Calculated properties

crystal  case  functional  remark  result
otherwise H-covered Si(110)  band of the rock of SiH2 bonded to Ge and Si (mixed with the rock of SiH3 bonded to Si; one mode per cell) at the reacting site after the step Si2H6(g) → Si2H5* + H* (at two bonded surface atoms (bare Ge and bare Ge)), 1.3 nm² cell  r2SCAN+rVV10  the product may have lower forms; less sure, as it couples to atoms that were held  share of the named motion in the band 64 %
gas-phase dissociative electron attachment e⁻ + InMe2(OiPr) → InMe2 + OiPr⁻  -  PBE0-D3(BJ)//ωB97X-D3(BJ)  not checked against measurements  thermochemical threshold energy at 0 K 1.64 eV